Calculated properties

## 4H-SiC [P63mc], W on C's site, 4H polytype, hexagonal (h) C site, charge +2, W relaxed off the site, like an interstitial beside a vacancy, no free-carrier scattering, 1e20 defects/cm³, averaged over directions
PBEsol (partly with r2SCAN force constants) + T-matrix and Boltzmann transport results
remark: the same calculation in r2SCAN missed its lab check on dopants that give free carriers; the defect's scattering is probably a little low; from a small supercell, whose images affect the defect strongly
reduction of the lattice thermal conductivity at 300 K: 82 %
added thermal resistivity at 300 K: 10 m K/kW